DFT results

## YSc2InC (space group P4/mmm)
MACE-MPA-0 (machine-learned potential) results
lowest optical phonon frequency at Γ (imaginary shown as negative): 92.97 1/cm